Calculated properties

According to rVV10, a nanosheet of PdTaNbSe6 (Cm) (layer number N = 1) has a heat of formation of -0.54 eV atom⁻¹.

At the LDA level, ThAl3 (P63/mmc) shows a heat of formation of -0.39 eV atom⁻¹. In the lab, it shows a formation enthalpy of -26.7 kcal/mol (298 K).

According to SevenNet-l3i5 (machine-learned potential), TaNbWSe6 (Cm) (remark: doubtful: it includes the strain energy of another functional's geometry) has a heat of formation of -0.72 eV atom⁻¹.

At the PET-OMat-S (machine-learned potential) level, GaPSe4 (I-4) shows a heat of formation of -0.29 eV atom⁻¹.

At the PET-OMAD-S (machine-learned potential) level, a nanosheet of silicon phosphide (SiP) shows a heat of formation of -0.13 eV atom⁻¹.

According to PBEsol, Na4Zn3HgAs4 (I-42m) has a heat of formation of -0.34 eV atom⁻¹.

At the PBE+D3(BJ) level, a nanosheet of BiSbSe2Te (R3m) (layer number N = 1) shows a heat of formation of -0.17 eV atom⁻¹.

At the PBEsol level, ZnN2O6 (Pa-3) shows a heat of formation of -0.67 eV atom⁻¹. As measured, ZnN2O6 (Pa-3) has a formation enthalpy of -483.7 kJ/mol, or -0.557 eV/atom (298 K).

According to PET-MAD-S 1.6 (machine-learned potential), YScAl2N4 (Pmm2) has a heat of formation of -1.61 eV atom⁻¹.

At the MS2 level, Fe2P-type Pt2Ge (remark: doubtful: it includes the strain energy of another functional's geometry) shows a heat of formation of -0.40 eV atom⁻¹.

At the PBE+D3(BJ) level, Sn2S3Te (Ima2) (remark: doubtful: it includes the strain energy of another functional's geometry) shows a heat of formation of -0.39 eV atom⁻¹.

According to LDA, CdZn2O3 (P31m) (remark: doubtful: it includes the strain energy of another functional's geometry) has a heat of formation of -1.49 eV atom⁻¹.

According to PBE+D3(BJ), a sheet of NbWS3Se (Cm) (1 layer) has a heat of formation of -0.85 eV atom⁻¹.

At the PBE level, BaSrZrMnO6 (Pmmm) (remark: not the ground state) shows a heat of formation of -2.73 eV atom⁻¹.

At the rSCAN level, Mg2TiSiO6 (Cm) (remark: doubtful: it includes the strain energy of another functional's geometry) shows a heat of formation of -3.02 eV atom⁻¹.

At the PBE+D3(BJ) level, ordered Hf0.5Zr0.5SeTe (Pm) shows a heat of formation of -1.09 eV atom⁻¹.

At the LDA level, ScGaO3 (R-3) (remark: doubtful: it includes the strain energy of another functional's geometry) shows a heat of formation of -2.97 eV atom⁻¹.

According to PBE+D3(BJ), a nanosheet of Re3Te2Se2Br (P-1) (layer number N = 1) has a heat of formation of -0.22 eV atom⁻¹.

At the MACE-MPA-0 (machine-learned potential) level, natisite-type lithium titanium silicate shows a heat of formation of -2.86 eV atom⁻¹.

According to PET-OMat-S+D3(BJ) (machine-learned potential), ordered Sc0.75In0.25N (P21/m) has a heat of formation of -1.55 eV atom⁻¹.

According to PBEsol, CsAuIBr2 (Fmmm) (remark: doubtful) has a heat of formation of -1.08 eV atom⁻¹.

According to PBE, Ca2ScVO6 (I4/m) has a heat of formation of -2.93 eV atom⁻¹.

According to r2SCAN, Ba3SrNb2O9 (P-3m1) has a heat of formation of -3.23 eV atom⁻¹.

According to PBE, IrCoAl2 (Fm-3m) (remark: doubtful: it includes the strain energy of another functional's geometry) has a heat of formation of -0.75 eV atom⁻¹.